| crystal | symmetry | system | functional | remark | result |
|---|---|---|---|---|---|
| alpha-quartz SiO2 | P3221 | Al on Si's site next to C on O's site | PBE0 | Al_Si–C_O(+3) may not be converged | binding energy (positive if they attract) (Al_Si(+1) + C_O(+2) → Al_Si–C_O(+3)) 5.60 eV |
| beta-Ga₂O₃ | - | V_O-Ge_Ga associate | DFT-r2SCAN | - | binding energy (positive if they attract) (Ge_Ga(+1) + v_O(0) → Ge_Ga–v_O(+1)) 0.43 eV |
| monoclinic ZrO₂ | - | N_O-Ca_Zr associate | PBE0 | - | binding energy (positive if they attract) (Ca_Zr(-2) + N_O(+4) → Ca_Zr–N_O(+2)) 2.29 eV; binding energy (positive if they attract) (Ca_Zr(-2) + N_O(-1) → Ca_Zr–N_O(-3)) -0.64 eV |
| rhombohedral LaAlO₃ | R-3c | Hᵢ-Mg_Al associate | DFT-HSE06 | a level of Mg_Al–H_i may be missing | binding energy (positive if they attract) (Fermi level at the valence band's top) 0.05 eV; binding energy (positive if they attract) (Fermi level at mid-gap) 0.40 eV; binding energy (positive if they attract) (Fermi level at the conduction band's bottom) 0.09 eV |
| diamond cubic Si | Fd-3m | B_Si-Al_Si associate | DFT-HSE06 | - | binding energy (positive if they attract) (Fermi level at the valence band's top) 0.24 eV; binding energy (positive if they attract) (between neutral defects) 0.24 eV |
| θ-Al₂O₃ | C2/m | V_O-V_O associate | DFT-r2SCAN | - | binding energy (positive if they attract) (v_O(0) + v_O(+2) → v_O–v_O(+2)) 0.37 eV; binding energy (positive if they attract) (v_O(0) + v_O(0) → v_O–v_O(0)) 0.08 eV; binding energy (positive if they attract) (v_O(-1) + v_O(0) → v_O–v_O(-1)) 0.25 eV |